Calculated properties

W [Im-3m], ordered alloy formed by replacing 1 out of every 16 W atoms with Cu, neutral W15Cu cell of symmetry Pm-3m, in tension along [100], other stresses relaxed
functional: r2SCAN
interatomic distance for the most elongated W–W neighbor pair under 12.5% tensile strain: 3.586 Å
interatomic distance for the most elongated W–W neighbor pair under 13.8% tensile strain: 3.614 Å
interatomic distance for the most elongated W–W neighbor pair under 15% tensile strain: 3.642 Å
interatomic distance for the most elongated W–W neighbor pair under 16.2% tensile strain: 3.662 Å
interatomic distance for the most elongated W–W neighbor pair under 17.5% tensile strain: 3.683 Å